At the PBE level, HfZrSe4 (100) (space group I-4m2, tetragonal) (5.3 Å thick) shows an electron affinity of 4.97 eV.